NaNiO2 (sodium nickel oxide) (Pmmn, no. 59), (100) surface, 11.2 Å film; mBEEF; total magnetic moment per atom 0.35 μB/atom
Cr-Zn compound CrZn4 (I4/m, no. 87), (110) surface, 12.6 Å film; hybrid DFT (HSE06); total magnetic moment per atom 0.78 μB/atom
Rh2Cu3Ni3Pd4 (I4/mmm); BEEF-vdW; total magnetic moment per atom 0.36 μB/atom
Co-Pt-Cu compound CoPt4Cu5 (P-1, no. 2), (100) surface, 8.5 Å film; r2SCAN+rVV10; total magnetic moment per atom 0.30 μB/atom
PbMn2Br6 (lead manganese bromide) (C2/m, no. 12), two-dimensional (2D) nanosheet, 1 layer; rVV10; total magnetic moment per atom 1.11 μB/atom
Cr-Fe-Co compound CrFeCo4 (P-1, no. 2); DFT (PBEsol) (remark: doubtful); total magnetic moment per atom 0.50 μB/atom
AgSnMnTe3 (silver tin manganese telluride) (P21/m, no. 11), (100) surface, 15.1 Å film; DFT (r2SCAN); total magnetic moment per atom 0.67 μB/atom
Mo-Co-Ni compound MoCo3Ni4 (I4/mmm, no. 139), (100) surface, 5.2 Å film; DFT (r2SCAN); total magnetic moment per atom 1.04 μB/atom
F1 O1 V1(001) slab (P41212, no. 92), 9.1 Å film; WC; total magnetic moment per atom 0.67 μB/atom
Ti2VO6 (Pnnm), (001) surface, 12.4 Å film; DFT (r2SCAN); total magnetic moment per atom 0.11 μB/atom
Ce-Au-Zn compound CeAu4Zn2 (I4/mmm, no. 139); PBEsol+SOC; total magnetic moment per atom 0.06 μB/atom
Ni-Cu compound Ni5Cu (P-6m2, no. 187), (11-20) surface, 3.7 Å film; DFT (PBEsol); total magnetic moment per atom 0.59 μB/atom